Calculated properties

amorphous InGaZnO₄ with a low mass density of 5.24 g cm⁻³, Zn atom (bonded to 3 O; to 4 O without the defect; 2.79 Å from the defect) at an O vacancy holding one H (charge -1; as H on metal; the missing O was bonded to 1 In and 2 Zn; nearest metals Zn at 1.9 Å, In at 2.4 Å, Zn at 2.8 Å, Ga at 3.2 Å and Ga at 3.4 Å) / HSE06 on r2SCAN geometries (remark: such values missed their lab check; a learned potential made the glass; metals trap two of the electrons, and in HSE06 such forms are almost never as stable as charge +1) / quadrupole coupling C_Q of ⁶⁷Zn: 52.5 MHz